Computed values

When Y2Cu4Al3Ga (Amm2) is calculated with DFT-PBEsol (remark: doubtful: the cell and its end members may not have kept one structure), the excess enthalpy over a mechanical mixture of I4/mmm YCu2Ga2 and I4/mmm YCu2Al2 is -9.805 meV atom⁻¹.